DFT results

compound	space group	system	functional	remark	result	experiment
PbS	P63mc	-2% (0001) biaxial strain	r2SCAN+rVV10	-	lattice constant a 3.899 Å; lattice constant c 17.77 Å; density 6.792 g/cm³; mean distance to the nearest neighbour 2.667 Å; shortest distance from Pb to its first shell of neighbours 2.667 Å; longest distance from Pb to its first shell of neighbours 2.667 Å	unstrained PbS (Fm-3m): density = 7.5 g/cm³ (300 K)
SnCdSeTe	R3m	-	r2SCAN+rVV10	-	density of states within about 0.2 eV of the Fermi level 0.089 states/eV per atom	-
Mo2WIn3O12	C2/m	-	SevenNet-l3i5 (machine-learned potential)	-	bulk modulus 172 GPa	-
LaMn2SiN	Cmcm	+1.5% [100] uniaxial strain, lateral dimensions fixed	r2SCAN	-	mean distance to the nearest neighbour 2.204 Å; shortest distance from N to its first shell of neighbours 1.924 Å; longest distance from N to its first shell of neighbours 1.924 Å	-
BaAu4Bi4	I4/m	using the CaAu4Bi4 cell parameters	rMS-RPBEl	-	computed band gap 0.00 eV	-
Ga2SSeTe	Cm	-	vdW-DF2	-	bulk modulus 25 GPa	-
MgCdCu4P4	C2/m	-	HLE17	-	density of states within about 0.2 eV of the Fermi level 0.514 states/eV per atom	-
Ti8Ge	I4/mmm	+2% [110] uniaxial strain, lateral dimensions fixed	MACE-MPA-0 (machine-learned potential)	doubtful: it relaxed to a cell whose proportions differ from the given one's by over 8%	energy relative to the unstrained cell 3.003 meV/atom; uniaxial stress, positive in tension 2.867 GPa	-
LiSnNO	Pmmn	-	PBEsol	without LO-TO splitting	top optical phonon 695 cm-1	-
Ti5Ta	P-62m	-	WC	-	density of states within about 0.2 eV of the Fermi level 1.508 states/eV per atom	-
PtV2S6	C2/m	P = 6 GPa	r2SCAN+D3(BJ)	-	computed band gap 0.00 eV	-
Sc2FeAl4Si2	I4/mmm	-	HSE06	-	volume 16.4 Å³/atom	-
Cs3VO4	Imm2	-	LDA+U	-	mean electron mass 0.59 m_e	-
SrZnC2O6	R-3	-	MACE-MPA-0 (machine-learned potential)	-	elastic constant C44 26.13 GPa; Poisson's ratio (Hill average) 0.345; longitudinal speed of sound in a polycrystal 5.681 km/s; transverse speed of sound in a polycrystal 2.761 km/s; elastic Debye temperature 402.3 K	-
Mg7NiO8	P4/mmm	-	r2SCAN	-	volume 9.2 Å³/atom	-
In3Al3Sb4As2	P3m1	-	PBEsol	-	computed band gap 0.00 eV	-